DFT results

[PET-OMAD-S (machine-learned potential)] CuPt-ordered In0.5Al0.5P, biaxial ε∥ = -3%, (0001) plane: volume per atom = 21.9 Å³ per atom
[LDA] Ba6ZrSnO2 [P4/mmm], uniaxially strained by +1% along [001]: volume per atom = 31.0 Å³ per atom
[r2SCAN] Na2HgI4 [I-4], biaxial ε∥ = +2%, (001) plane: volume per atom = 44.0 Å³ per atom
[BLYP] Zn2CrGe2 [Imm2] (remark: doubtful: it relaxed to a cell whose proportions differ from the given one's by over 8%): volume per atom = 19.8 Å³ per atom